B-type CoSi2/Si (2/3 As in plane 2, doping 3 × 10²⁰ cm⁻³) | Our DFT code (PBE) | Schottky barrier to the conduction band: -0.138 eV | separation work: 2.27 J m-2 | energy depth of E_F within the slab's own electronic bands: 0.14 eV | log₁₀ of the contact resistivity for p-type doping: -8.15 Ω cm²
ThOsSi3 (space group I4mm) | r2SCAN | V/N: 18 Å3/atom
Nd4CdS5F4 (space group P4/nmm) | PBEsol | V/N: 18 Å3/atom
silicon grown at 1200 °C with gallium and arsenic doping concentrations of 10^19.84 and 10^19.6 cm⁻³ | VASP (PBEsol) | base-10 logarithm of the hole concentration per cm³: 19.47 | log10 dopant solubility [cm^-3]: 20.41 | solute supersaturation Δμ: -0.204 eV
BN: monolayer hexagonal BN with 1 C, 1 N and 1 H added, structure c034db | Our DFT code (PBEsol) | total energy change from the initial state: -0.90 eV
ZrIrZn (space group Pnma) | PBEsol | V/N: 17 Å3/atom
CaGaAlO4 (space group P2_1/m) | r2SCAN | ΔE_f: -2.9 eV/atom
Er3Pt2 (space group P-3m1), (0001) facet | RPBE | RPBE adsorption energy of H: -0.13 eV | RPBE adsorption energy of N: -1.28 eV | RPBE adsorption energy difference E_ads(H) − E_ads(N): 1.15 eV
ThIr2Si2 (space group I4/mmm), (001) facet | r2SCAN | E_surf: 1.8 J m-2
pyrite-type cobalt phosphosulphide | TASK | computed VBM–CBM gap: 1.5 eV; vs observed: CoPS (pyrite-type derivative, tetragonal): band gap = 0.4 eV (298 K)
cesium aluminum tungstate (space group P-3m1) | r2SCAN | computed direct gap E_g^dir: 5.21 eV
dimer reconstruction with H2N–Si–NH–Si(O)–CH3 units | PBE | strain and crowding energy E_strain+crowding: 0.83 eV per dimer | ionization energy: 3.76 eV